DFT results

PBE predicts that monoclinic Mo$_2$CoS$_4$(110) in C2/m (9.2 Å thick film) has a mean nearest-neighbor separation of 2.300 Å, a separation of the film's two opposite outermost atomic planes of 8.669 Å and a smallest interatomic separation of 2.228 Å.
PBE predicts that a (110)-cut slab of SrHg (about 8 Å thick, with lutetium in place of the outermost strontium) has a mean nearest-neighbor separation of 3.245 Å, a geometric thickness (center to center of the outermost atoms) of 5.425 Å and a nearest-neighbor distance between a substituted site and the rest of the film of 3.119 Å.
LDA predicts that the (11-20) surface of delta-WN in P-6m2 (4.3 Å film) has a mean nearest-neighbor separation of 2.072 Å, a separation of the film's two opposite outermost atomic planes of 2.644 Å and a smallest interatomic separation of 2.047 Å.
PBEsol predicts that monoclinic Zn$_6$TeS$_2$Se$_3$(100) in C2 (6.0 Å thick film) has a mean nearest-neighbor separation of 2.332 Å, a separation of the film's two opposite outermost atomic planes of 4.456 Å and a smallest interatomic separation of 2.264 Å.
PBE predicts that the (11-20) surface of CoFe in R-3m (7.6 Å film) has a mean nearest-neighbor separation of 2.423 Å, a separation of the film's two opposite outermost atomic planes of 6.340 Å and a smallest interatomic separation of 2.366 Å.
PBE gives a two-dimensional crystal of ordered In$_{0.25}$Ga$_{0.75}$S a mean nearest-neighbor separation of 2.392 Å, a geometric thickness (center to center of the outermost atoms) of 4.925 Å, a unit cell dimension a of 3.703 Å, a cell length b of 6.428 Å, a mean separation ⟨d⟩ between gallium and its 4 closest neighbors of 2.425 Å and a mean separation ⟨d⟩ between indium and its 4 closest neighbors of 2.542 Å.
PBE+D3(BJ) gives a two-dimensional crystal of orthorhombic Hg$_2$SiO$_4$ in Fddd (1-layer slab) a mean nearest-neighbor separation of 1.736 Å, a geometric thickness (center to center of the outermost atoms) of 2.081 Å, a unit cell dimension a of 6.549 Å and a cell length b of 10.81 Å.
PBEsol gives rhombohedral Al$_2$O$_3$(11-20) in R-3 (9.6 Å thick film) a mean nearest-neighbor separation of 1.815 Å, a separation of the film's two opposite outermost atomic planes of 9.096 Å and a smallest interatomic separation of 1.710 Å.
PBEsol gives trigonal Ni$_6$AuCu$_2$Sn$_3$(10-10) in P-3m1 (7.3 Å thick film) a mean nearest-neighbor separation of 2.480 Å, a separation of the film's two opposite outermost atomic planes of 5.799 Å and a smallest interatomic separation of 2.390 Å.
PBE gives rhombohedral GaAlNP(11-20) in R3m (5.3 Å thick film) a mean nearest-neighbor separation of 1.989 Å, a separation of the film's two opposite outermost atomic planes of 4.344 Å and a smallest interatomic separation of 1.811 Å.
PBE predicts that orthorhombic ordered In$_{0.5}$Al$_{0.5}$N(010) in Pmc2$_1$ (5.8 Å thick film) has a mean nearest-neighbor separation of 1.931 Å, a separation of the film's two opposite outermost atomic planes of 3.608 Å and a smallest interatomic separation of 1.876 Å.
r²SCAN gives cubic BSb(110) in F-43m (5.5 Å thick film) a mean nearest-neighbor separation of 2.250 Å, a separation of the film's two opposite outermost atomic planes of 4.168 Å and a smallest interatomic separation of 2.232 Å.